First-principles data

HfZr₆N₇ (R3̄m), at a pressure of 6 GPa by DFT-r2SCAN => relative change in volume ΔV/V0 -2.136 %
CdMgSTe (I-4m2), at 6 GPa by DFT-r2SCAN => relative change in volume ΔV/V0 -7.649 %
TaVP₂O₁₀ (P4mm), at a pressure of 6 GPa by DFT-HSE06 => relative change in volume ΔV/V0 -6.153 %
NiTi (P31m), at 4 GPa by DFT-PBEsol => relative change in volume ΔV/V0 -2.266 %
Ba₃Au₂Zn₂P₄ (P3̄m1), at a pressure of 4 GPa by DFT-r2SCAN => relative change in volume ΔV/V0 -5.327 %
Sr₂CaPBi (P4/mmm), at a pressure of 6 GPa by DFT-HSE06 => relative change in volume ΔV/V0 -12.39 %
InGaAsSb (P4/mmm), at 0.5 GPa by DFT-r2SCAN => relative change in volume ΔV/V0 -0.737 %
Fe₄Ni₅ (I4/m), at a pressure of 5 GPa by DFT-PBEsol => relative change in volume ΔV/V0 -2.224 %